According to r2SCAN meta-GGA, Ti5AgSb3 (P63/mcm) has a states at the Fermi level per eV per atom of its element (Ti 3d) of 0.90, a states at the Fermi level per eV per atom of its element (Ag 4d) of 0.066, a states at the Fermi level per eV per atom of its element (Sb 5s) of 0.009 and a states at the Fermi level per eV per atom of its element (Sb 5p) of 0.071.
According to r2SCAN meta-GGA, Pd6SnZr (P4/mmm) has a states at the Fermi level per eV per atom of its element (Zr 4d) of 0.23, a states at the Fermi level per eV per atom of its element (Pd 4d) of 0.098, a states at the Fermi level per eV per atom of its element (Sn 5s) of 0.025 and a states at the Fermi level per eV per atom of its element (Sn 5p) of 0.39.
At the r2SCAN meta-GGA level, FeIrRhZn (F-43m) shows a states at the Fermi level per eV per atom of its element (Fe 3d) of 0.16, a states at the Fermi level per eV per atom of its element (Rh 4d) of 0.42, a states at the Fermi level per eV per atom of its element (Ir 5d) of 0.48 and a states at the Fermi level per eV per atom of its element (Zn 3d) of 0.014.
According to r2SCAN meta-GGA, Fe4V (P4_2/m) has a states at the Fermi level per eV per atom of its element (V 3d) of 0.36 and a states at the Fermi level per eV per atom of its element (Fe 3d) of 0.28.
According to r2SCAN meta-GGA, Ti5TaSn2 (I4/mmm) has a states at the Fermi level per eV per atom of its element (Ti 3d) of 0.92, a states at the Fermi level per eV per atom of its element (Ta 5d) of 0.50, a states at the Fermi level per eV per atom of its element (Sn 5s) of 0.010 and a states at the Fermi level per eV per atom of its element (Sn 5p) of 0.23.
According to r2SCAN meta-GGA, Hf2Mn12P7 (P-6) has a states at the Fermi level per eV per atom of its element (Hf 5d) of 0.46, a states at the Fermi level per eV per atom of its element (Mn 3d) of 0.71 and a states at the Fermi level per eV per atom of its element (P 3p) of 0.13.
At the r2SCAN meta-GGA level, As4Pd3ScSr2 (P-4m2) shows a states at the Fermi level per eV per atom of its element (Sr 4d) of 0.16, a states at the Fermi level per eV per atom of its element (Sc 3d) of 0.52, a states at the Fermi level per eV per atom of its element (Pd 4d) of 0.38, a states at the Fermi level per eV per atom of its element (As 4s) of 0.033 and a states at the Fermi level per eV per atom of its element (As 4p) of 0.38.
At the r2SCAN+rVV10 level, 3R-NbSe2 (R3m) shows a states at the Fermi level per eV per atom of its element (Nb 4d) of 0.81 and a states at the Fermi level per eV per atom of its element (Se 4p) of 0.10.
According to r2SCAN meta-GGA, Ca2InIr4Sn3 (P-4m2) has a states at the Fermi level per eV per atom of its element (Ca 3d) of 0.26, a states at the Fermi level per eV per atom of its element (Ir 5d) of 0.41, a states at the Fermi level per eV per atom of its element (In 5s) of 0.070, a states at the Fermi level per eV per atom of its element (In 5p) of 0.36, a states at the Fermi level per eV per atom of its element (Sn 5s) of 0.062 and a states at the Fermi level per eV per atom of its element (Sn 5p) of 0.30.
According to r2SCAN meta-GGA, Al3CoSc6 (P2_1/m) has a states at the Fermi level per eV per atom of its element (Sc 3d) of 0.81, a states at the Fermi level per eV per atom of its element (Co 3d) of 0.22 and a states at the Fermi level per eV per atom of its element (Al 3p) of 0.23.
At the r2SCAN+rVV10 level, RhSbTe4 (P2/m) shows a states at the Fermi level per eV per atom of its element (Rh 4d) of 0.41, a states at the Fermi level per eV per atom of its element (Sb 5s) of 0.15, a states at the Fermi level per eV per atom of its element (Sb 5p) of 0.14, a states at the Fermi level per eV per atom of its element (Te 5s) of 0.023 and a states at the Fermi level per eV per atom of its element (Te 5p) of 0.41.
According to r2SCAN meta-GGA, Ge2Nd2Zn15 (R-3m) has a states at the Fermi level per eV per atom of its element (Nd 5d) of 0.65, a states at the Fermi level per eV per atom of its element (Zn 3d) of 0.006, a states at the Fermi level per eV per atom of its element (Ge 4s) of 0.066 and a states at the Fermi level per eV per atom of its element (Ge 4p) of 0.18.
According to r2SCAN meta-GGA, FeTe6Ti3 (R-3) has a states at the Fermi level per eV per atom of its element (Fe 3d) of 0.74, a states at the Fermi level per eV per atom of its element (Ti 3d) of 0.71, a states at the Fermi level per eV per atom of its element (Te 5s) of 0.011 and a states at the Fermi level per eV per atom of its element (Te 5p) of 0.092.
At the r2SCAN meta-GGA level, PuSi2 (I4_1/amd) shows a states at the Fermi level per eV per atom of its element (Pu 6d) of 0.21, a states at the Fermi level per eV per atom of its element (Pu 5f) of 0.97 and a states at the Fermi level per eV per atom of its element (Si 3p) of 0.084.
At the r2SCAN+rVV10 level, FrNbTe3 (P6_3mc) shows a states at the Fermi level per eV per atom of its element (Nb 4d) of 0.15, a states at the Fermi level per eV per atom of its element (Te 5s) of 0.002 and a states at the Fermi level per eV per atom of its element (Te 5p) of 0.34.
According to r2SCAN meta-GGA, AgHf2Mn (P4/mmm) has a states at the Fermi level per eV per atom of its element (Hf 5d) of 0.69, a states at the Fermi level per eV per atom of its element (Mn 3d) of 0.52 and a states at the Fermi level per eV per atom of its element (Ag 4d) of 0.075.